First-principles data

Task: estimate the CCSD(T)//ωB97X-D3(BJ) result for gaseous GeHEt3 (name: triethylgermane) (remark: not checked against measurements).
Answer: IE_v 9.67 eV and adiabatic ionization energy 8.75 eV